First-principles data

* cubic BaPtAs, p-type carriers: r2SCAN with spin–orbit coupling (remark: The undoped crystal's own electrons and holes change the coefficient by 10 μV/K or more up to 10²¹ per cm³ at 300 K, up to 10²¹ at 600 K and up to 10²¹ at 900 K, and the second set's often at heavier doping and lower temperature too. Those values, of which some even have their sign reversed, hang on the overlap, and on giving electrons and holes the same relaxation time. r2SCAN can close a real gap. HSE06 gives these bands no gap) thermoelectric power at 900 K and a carrier density of 1e+18 cm⁻³ -8 μV/K, thermoelectric power at 900 K and a carrier density of 1e+19 cm⁻³ -8 μV/K, thermoelectric power at 900 K and a carrier density of 1e+20 cm⁻³ -5 μV/K, thermoelectric power at 900 K and a carrier density of 1e+21 cm⁻³ 9 μV/K
* rhombohedral Zn<sub>2</sub>Ga<sub>2</sub>O<sub>5</sub> in #160: r2SCAN meta-GGA upper bound on the polarization switching barrier 133 meV/atom, polar well depth ΔE per atom (upper bound) 122 meV/atom, energy of the nonpolar reference structure relative to the polar phase 122 meV/atom
* triclinic PdAuF<sub>6</sub> in #2: r2SCAN+rVV10 E<sub>f</sub> -1.3 eV per atom
* tetragonal FeGa<sub>3</sub> in #136: r2SCAN with spin–orbit coupling (remark: The undoped crystal's own electrons and holes change the coefficient by 10 μV/K or more up to 10¹⁹ per cm³ at 600 K and up to 10²⁰ at 900 K, and the second set's often at heavier doping and lower temperature too. Those values, of which some even have their sign reversed, hang on the gap, and on giving electrons and holes the same relaxation time. HSE06 gives these bands a gap of 0.94 eV) intrinsic Seebeck coefficient along the a axis at room temperature -265 μV/K, intrinsic Seebeck coefficient along the a axis at 600 K -35 μV/K, intrinsic Seebeck coefficient along the a axis at 900 K -46 μV/K, c-axis Seebeck coefficient α<sub>c</sub> (undoped, T = 300 K) 75 μV/K, c-axis Seebeck coefficient α<sub>c</sub> (undoped, T = 600 K) 36 μV/K, c-axis Seebeck coefficient α<sub>c</sub> (undoped, T = 900 K) -52 μV/K